* SnCdCu2Se3S [Cm, monoclinic], phosphorus in an interstitial position (P_i): the study of a defect (r2SCAN, against HSE06's band edges) formation energy of the defect with the Fermi level at mid-gap, under growth conditions that favour it 2.17 eV, midgap interstitial formation energy E_form relative to the elemental phase 2.04 eV
* ordered Ta0.5Nb0.5O2 [C2/m, monoclinic], sodium in an interstitial position (Na_i): the study of a defect (r2SCAN, against HSE06's band edges) formation energy of the defect with the Fermi level at mid-gap, under growth conditions that favour it 1.34 eV, midgap interstitial formation energy E_form relative to the elemental phase -0.59 eV